DFT results

α-cristobalite SiO2(101) surface with 4.9 single silanol groups per nm², band of the O-H stretch of weakly hydrogen-bonded OH bonded to Si (the lower in wavenumber of 2 such; 2 modes per cell) at the reacting site after the step Zn-O-H* + HfCl4 → Zn-O-HfCl3* + HCl (earlier: ZnMe2 binds at O-H and loses Me as CH4, then H2O replaces the grafted group's Me with OH, releasing CH4), 1.6 nm² cell by rev-vdW-DF2 (remark: such values missed their lab check in r2SCAN+rVV10; the product may have lower forms) → harmonic band position averaged over modes with intensities as weights 3550 cm^-1